First-principles data

compound  symmetry  case  functional  remark  result
clean cobalt (0001) surface  -  reaction Ru(tmm)(CO)3 → C7H5O3Ru* + H* (by C-H scission; Ru(tmm)(CO)3 = tricarbonyl(trimethylenemethane)ruthenium) at a full inhibitor layer of 3-hexyne (bound by hexyne → C6H9* + ½ H2; 3.4 per nm²), less one molecule per cell,, 1.47 nm² cell, gas at 10 Pa  transition-state theory on optB88-vdW//r²SCAN+rVV10  not checked against measurements; an unconfirmed saddle; the reference layer relaxed to a lower form; with estimated vibrations  Ea(from adsorbed state, 250 °C) in the Arrhenius rate law 0.79 eV; decadic logarithm of the rate coefficient in s⁻¹ for reaction out of the adsorbed state at 250 °C 5.5; log10 of the rate constant of the reverse reaction in s⁻¹ at 250 °C 9.9; log10 of the reaction probability per impingement at T = 250 °C -4.6
polar tetragonal (P4mm) PbTiO3(001) slab between the (001) faces of two short-circuited vanadium electrodes  -  16 cation planes thick, ending in TiO2 below and PbO above, bcc V strained to fit the film, abrupt single-domain model, at the top electrode  LDA on r²SCAN+rVV10 geometries  the same calculation in r2SCAN+rVV10 missed its lab check; the electrode is strained by up to 7.9%; carriers spilled into the film in r2SCAN+rVV10, so barriers and fields reflect a pinned band edge, not the interface; sensitive to the k-mesh; includes any change in the interface's bonding  ferroelectric modulation of the electron barrier height (polarisation away from minus towards the electrode) -0.02 eV
CoCl2(10-14) with one added CoCl2 unit  -  reaction Co(py)* + 2 Cl* → CoCl2(py)(g) (py = pyridine) at the added Co atom (originally bonded to 4 Cl), 1.49 nm² cell  HSE06-D3(BJ)//r²SCAN+rVV10  not checked against measurements  E_des of the etch product 2.13 eV
gaseous BH2(OMe)  -  name: methoxyborane  ωB97M-V without VV10//ωB97X-D3(BJ)  not checked against measurements  static isotropic electronic polarizability α_iso 5.04 Å³
the reaction AlH(CH3)Cl* → AlH(CH3)* + Cl* on Al-terminated γ-TiAl(110)  -  -  optB88-vdW//rev-vdW-DF2  the same calculation in rev-vdW-DF2 missed its lab check  forward activation barrier from the adsorbed reactant 0.23 eV; energy of the activated complex relative to the reactant in the gas phase -1.53 eV
gas-phase dissociation Si(NMe2)(OMe) → Si(OMe) + NMe2  -  -  r²SCAN-D4//ωB97X-D3(BJ)  not checked against measurements  dissociation energy at 0 K 3.73 eV
VSi2  P6222  Si on V's site  r²SCAN + dilute-defect thermodynamics with r²SCAN vibrations  not checked against measurements  log10 of the equilibrium defect concentration per lattice site at 400 °C in the stoichiometric crystal -23.7; log10 of the equilibrium defect concentration per lattice site at 400 °C with 0.2 at.% excess Si -5.6; log10 of the equilibrium defect concentration per lattice site at 400 °C with 0.2 at.% excess V -35.8
reaction SiHI2* → SiI2* + H* on Si-terminated ZrSi2(021) (axes c < a < b)  -  -  r²SCAN+rVV10//rev-vdW-DF2  the same calculation in rev-vdW-DF2 missed its lab check  forward activation barrier from the adsorbed reactant 0.57 eV